Ba<sub>2</sub>ZnAmO<sub>6</sub> (#225) by DFT-r2SCAN => E above hull 0.0 meV/atom, E<sub>coh</sub> per atom 5.01 eV per atom, mass per unit volume 7.77 g/cm3, energy of formation including the spin-orbit interaction -2.604 eV per atom